Computed values

transition-state theory on optB88-vdW//r²SCAN+rVV10 predicts that the reaction O-H* + Hf(NO3)4 → O-Hf(NO3)3* + HNO3 on methylated amorphous SiO₂ with 2.8 Si-CH₃/nm² and 1.4 OH/nm² (model of SiOCH) (lateral cell area 1.45 nm², under 10 Pa of gas) (remark: r2SCAN+rVV10 missed its lab check on sticking probabilities; one patch of a glass that a learned potential made; the saddle covers only an earlier part of the step; the slab may have a lower form) has a kB T² d ln k/dT for the reaction from the adsorbed state at 250 °C of 0.38 eV, a base-10 logarithm of the unimolecular rate constant from the adsorbed state in s⁻¹ at 250 °C of 8.9 and a lg of the reactive collision probability at the surface at 250 °C of -0.5.